{"formula": "Ga3AlIn2N6", "sg": "P31m", "xc": "PBE+D3(BJ)", "mixing enthalpy with respect to P3m1 GaAlN2 and P3m1 GaInN2 [meV atom⁻¹]": -17.41}